Formula, Space group, Case, Functional, "Near-Fermi-level density of states (DOS, window half-width ≈ 0.4 eV) [states/eV per atom]", Spin polarization around the Fermi energy [%], net magnetic moment of the simulation cell (spin only) [Bohr magnetons], Largest on-site spin moment [Bohr magnetons]
hexagonal IrCaO₃, P6₃22, "Cr_Ir center, 1 out of 6", DFT (r2SCAN), 0.320, -52.36, 0.999, 1.869